r²SCAN gives Mg2RhGa3 (P63/mmc) a V/N of 16.4 Å³ per atom.